Calculated properties

Crystal & Space group & System & Functional & Remark & Result \\
\hline
Hf$_3$NbO$_8$ & I$\bar{4}$2m & - & GGA-PBE & without LO-TO splitting & ω$_{max}$(Γ) 682 cm^-1 \\
CuScHfTiO6 & R3 & - & SevenNet-l3i5 (machine-learned potential) & - & atomic volume 11.8 Å^3/atom \\
BP & R-3m & - & r²SCAN+D3(BJ)+SOC & - & c$_{33}$ 431.5 GPa; c$_{44}$ 154.0 GPa \\
AsIn$_3$NSb & P3m1 & biaxially strained by +1.6% in the (0001) plane & r²SCAN & - & density of states within about 0.4 eV of the Fermi energy 0.121 states/eV per atom; E(ε) − E(0) 3.855 meV per atom; average in-plane stress (tensile positive) 1.494 GPa \\
Sr2ZrTiO6 & P4/mmm & - & WC & - & computed E$_{gap}$ 2.30 eV \\
AsGa$_2$P & Pmn2$_1$ & +2% (001) biaxial strain, out-of-plane dimension fixed & GFN1-xTB (tight binding) & - & E(ε) − E(0) 7.544 meV per atom; average in-plane stress (tensile positive) 2.511 GPa \\
LaOS & Cmce & -1.5% uniaxial deformation along [100] & r²SCAN & - & lowest zone-centre optic mode frequency (negative when imaginary) 109.8 cm^-1 \\
Al$_9$Ni$_3$Sr$_2$ & Cmcm & - & GGA-PBE & - & net spin moment 0.00 μ_B/atom \\